Calculated properties

At the RPBE ΔSCF on r²SCAN+rVV10 geometries level, a surface Cu atom (bonded to 9 Cu, and to Sn of the adsorbate; level with the adsorbate-free surface's top heavy atom; one of 2 alike) beside intact adsorbed Sn(NMe2)4 on bare Cu(111) (coverage 0.67 per nm²) (remark: its lab check passed, but had no case like this; partly dissociated, with a bond stretched by over 18%; at best metastable, as a reacted form is lower) shows a Cu 2p3/2 BE (vs. E_F, one-point calibration to experiment) of 932.78 eV and a XPS chemical shift of Cu 2p3/2 from the substrate component of -0.03 eV.